At the SevenNet-l3i5 (machine-learned potential) level, CdIn2Se2Te2 (C2) (-3% uniaxial strain along [100]) shows an energy relative to the unstrained cell of 4.436 meV/atom and a uniaxial stress, positive in tension of -1.429 GPa.